Calculated properties

Task: estimate the phonons alone in PBEsol, at 300 K result for IrNiSi [F4̄3m].
Answer: electronic mean free path ℓ at T = 300 K 20.2 nm

Q: What does r2SCAN+rVV10 give for NdGaTe2 [R-3m]?
A: The ΔHf is -1.1 eV atom⁻¹.

Q: What does r2SCAN give for ordered BeTe₀.₅Se₀.₅ [I4̄2d]?
A: The net magnetization is 0.0 μB/atom.

Q: What does r2SCAN+rVV10 give for a (010) slab of CdErCsTe₃ [Cmcm] (remark: may be polar)?
A: The specific surface energy is 0.6 J/m².

Task: estimate the HSE06 result for MgB₄ [Pnma].
Answer: computed lowest direct bandgap 1.10 eV

Q: What does r2SCAN+rVV10, harmonic give for Ga₂CuAsTe₂ [I4̄m2]?
A: The single-axis r.m.s. atomic displacement √⟨u²⟩ of Te at T = 298 K (r2SCAN with van der Waals correction) is 0.0962 Å.

Q: What does r2SCAN give for a (110) slab of TaGaSr₂O₆ [I4/m]?
A: The specific surface energy is 1.4 J/m².

Q: What does PBE0 give for Dy₄BaRaO₈ [Pmc2₁]?
A: The ΔHf is -3.4 eV atom⁻¹.